Crystal & Space group & System & Method & Remark & Result \\
\hline
monoclinic Hg$_{2}$ScIn$_{3}$Sn$_{2}$S$_{12}$ & #12 & (11$\bar{2}$) facet & r²SCAN+rVV10 & - & surface energy γ 0.49 J m-2 \\
monoclinic Ni$_{7}$CuSi$_{4}$ & #6 & - & DFT (r2SCAN) & - & bulk modulus B 210 GPa \\
hexagonal Sn$_{3}$Ta$_{2}$NbS$_{6}$ & #173 & - & r²SCAN+rVV10 & - & formation energy from the elements -0.96 eV per atom \\
Cd(OH)Cl & R3m & - & r²SCAN+rVV10 & - & magnetization M 0.00 Bohr magnetons per atom \\
Cu(NO3)2 & P41212 & (201) surface & r²SCAN+U+rVV10 & may be polar & surface energy γ 0.45 J m-2 \\
monoclinic Ag(S$_{8}$)$_{2}$(AsF$_{6}$) & #15 & - & r²SCAN+rVV10 & - & shear modulus G 7 GPa; Young's modulus of elasticity 17 GPa \\
tetragonal V$_{3}$Mn$_{5}$Si$_{16}$ & #139 & - & DFT (r2SCAN) & - & bulk modulus B 187 GPa \\
tetragonal CaCuF$_{4}$ & #140 & - & hybrid DFT (HSE06) & - & calculated band gap 5.62 eV \\